DFT results

We ran PET-OMAD-S (machine-learned potential) on Al2PSb (R3m) and found that its incompressibility is 64 GPa.
We ran PBEsol on TiSiO4 (I-4m2) and found that its incompressibility is 117 GPa.
We ran PBEsol on trigonal Zn2SSe (P3m1, no. 156) ((0001) plane strained biaxially by -0.5%) and found that its incompressibility is 74 GPa.
When monoclinic AlScN2 (C2/m, no. 12) is calculated with PBEsol, the incompressibility is 184 GPa.